compound & symmetry & case & expt. & theory & work function [eV] \\
\hline
CaIr & R$\bar{3}$m & (0001) face & - & r²SCAN+rVV10 & 2.6 \\
W$_2$B (ditungsten boride) & I4/mcm & (211) face & - & GGA-PBEsol & 4.9 \\
ZrTi$_2$ & P6/mmm & (21$\bar{3}$0) face & - & r²SCAN+rVV10 & 4.0 \\
monoclinic Cu$_6$Sn$_5$ & - & (21$\bar{1}$) face & - & r²SCAN & 4.5 \\
Co3Sn2 & R-3m & (10-11) surface & - & r²SCAN & 4.5 \\
ScMn2 & Cmcm & (010) surface & - & r²SCAN & 3.6 \\
NiPdTe & Pnma & (110) face, ISPIN = 1 & - & GGA-PBEsol & 4.7 \\
Cu3Au-type HfRh$_3$ & - & (111) face & - & r²SCAN & 4.5 \\
HfNi$_6$Si$_4$ & R$\bar{3}$m & (10$\bar{1}$1) face & - & r²SCAN & 4.9 \\
La$_3$Si$_2$O & P$\bar{1}$ & (101) face & - & r²SCAN+rVV10 & 2.6 \\
ScAuAl$_2$ & Cmcm & (112) face & - & r²SCAN+rVV10 & 4.3 \\
Ho5Tl4 & P63/mcm & (30-32) surface & - & r²SCAN & 3.4 \\
Ca$_2$CuAl & Fm$\bar{3}$m & (110) face & - & r²SCAN+rVV10 & 3.0 \\
MgHfAu$_4$ & C2/m & (101) face & - & r²SCAN & 4.5 \\
PbLa2O2 & I4/mmm & (102) surface & - & r²SCAN & 2.5 \\
Mg$_6$Ni & P$\bar{1}$ & (101) face, ISPIN = 1 & - & r²SCAN & 3.9 \\
Ni$_7$PdSi$_8$ & P$\bar{1}$ & (11$\bar{2}$) face, ISPIN = 1 & - & GGA-PBEsol & 5.1 \\
hexagonal Laves phase ScRu$_2$ & - & (21$\bar{3}$0) face & - & r²SCAN+rVV10 & 4.0 \\
antiperovskite La3InN & Pm-3m & (110) surface & - & r²SCAN & 2.2 \\
Nb$_3$Mo$_7$ & C2/m & (31$\bar{1}$) face & - & r²SCAN+rVV10 & 4.0 \\
MgIr$_4$B$_4$ & P4$_2$/n & (310) face & - & r²SCAN & 5.1 \\
Ba$_3$Ru$_2$O$_9$ & R$\bar{3}$m & (10$\bar{1}$4) face & - & r²SCAN & 5.1 \\
TmPt$_2$Si & Pnma & (201) face & - & r²SCAN & 4.2 \\
Sc2CuGa8 & P4/mmm & (001) surface & - & r²SCAN+rVV10 & 4.4 \\
Sc$_2$CuGe & P2$_1$/m & (11$\bar{2}$) face & - & r²SCAN & 3.9 \\
Sc2Pt & Pnma & (201) surface & - & r²SCAN & 3.1 \\
Sc$_2$ZrCo & Pnma & (010) face, ISPIN = 1 & - & r²SCAN & 3.0 \\
δ-titanium nitride & - & (100) face & TiN (Fm-3m): work function 3.74 eV & r²SCAN & 2.7 \\
Ag$_3$Al & P4/nmm & (103) face & - & r²SCAN & 4.3 \\
Pt7CdGe2 & I4/mmm & (116) surface & - & r²SCAN & 5.2 \\
TbDy$_2$Pd & Pnma & (110) face & - & r²SCAN & 3.4 \\
YHfN$_2$ & R$\bar{3}$m & (10$\bar{1}$7) face & - & r²SCAN & 2.6 \\